DFT results

crystal	space group	case	theory	result	expt.
Cs$_{2}$IrO$_{4}$Tl$_{2}$	C2/m	-	r²SCAN+rVV10	cell volume per atom 22.4 Å³ per atom	-
K4(Se2)(SeH)2	C2/m	-	DFT (r2SCAN)	r²SCAN bandgap excluding SOC 1.76 eV	-
K$_{2}$S$_{2}$	P-62m	-	r²SCAN+rVV10	convex hull distance ΔE$_{hull}$ 0.0 meV/atom; crystal binding energy relative to isolated atoms 3.12 eV/atom; density 1.98 g/cm³	density 1.89 g/cm³ (Na2O2 type, sample heated to 320 C under N2)
Mg$_{2}$NSn	P6$_{3}$/mmc	-	DFT (r2SCAN)	N(E$_{F}$) including spin-orbit coupling 0.24 per eV per atom	-
CaFe$_{2}$I$_{8}$	C2/m	-	r²SCAN+U+rVV10	average iron spin moment with its induced spin polarisation included 5 μ_B	-
CaLa2CoO6	P21/c	-	r²SCAN+U	theoretical direct gap E$_{g}$^dir 2.04 eV	-
In$_{2}$Mn$_{2}$O$_{7}$	Fd-3m	-	r²SCAN+U	electron band mass 0.40 mₑ	-
CoFePt	P6$_{3}$/mmc	-	DFT (r2SCAN)	density of electronic states at ε$_{F}$ 0.25 per eV per atom	-
SrSb	P63/mmc	121Sb Mössbauer spectrum	r²SCAN+rVV10	δ$_{IS}$ (Sb, rel. to InSb) 0.17 mm/s; Sb Mössbauer quadrupole coupling constant e²qQ -22.23 mm/s; main component V$_{zz}$ of the EFG tensor at Sb 50.7 ×10²¹ V/m²; electric field gradient asymmetry η at the antimony nucleus 0.00	-
AgIn$_{4}$MnS$_{8}$	R3m	-	DFT (r2SCAN)	main component V$_{zz}$ of the EFG tensor at Ag 1.02 ×10²¹ V/m²; electric field gradient asymmetry η at the silver nucleus 0.00; main component V$_{zz}$ of the EFG tensor at Mn 0.32 ×10²¹ V/m²; electric field gradient asymmetry η at the manganese nucleus 0.00; Mn quadrupolar coupling constant C$_{Q}$ (absolute value) 2.59 MHz; highest NQR transition frequency for Mn 0.776 MHz	-
TlPbPrBr6	P-31c	-	r²SCAN+rVV10 shifted to the HSE06 gap	n$_{⊥c}$ (λ = 589 nm) 2.09; n$_{c}$(589 nm) 2.04	-
Co$_{2}$NiPt	P4/mmm	-	DFT (r2SCAN)	logarithmic derivative of the magnetic moment with respect to volume 0.48; incompressibility K 224 GPa	-